SCAN gives monoclinic Al3As3GaP (Cm) (remark: doubtful) a me* of 0.28 m₀.
r²SCAN+D3(BJ) predicts that monoclinic Se4V (C2/c) has a density ρ of 5.147 g/cc, an average nearest-neighbor distance ⟨dNN⟩ of 2.342 Å, a lattice constant a of 13.28 Å, a cell length b of 10.79 Å, a c-axis length of 7.068 Å and a lattice parameter β (conventional cell) of 110.8 deg.
PBE gives a two-dimensional crystal of GaTe (gallium telluride) (+2.4% biaxial strain in its plane) an IP of 5.2 eV.
r²SCAN predicts that Co6IrNi (P-6m2) has a density ρ of 11.16 g/cc, an average nearest-neighbor distance ⟨dNN⟩ of 2.470 Å, a lattice constant a of 5.062 Å, a c-axis length of 4.052 Å and a ⟨d⟩ from the Ir site to its 12 NNs of 2.532 Å.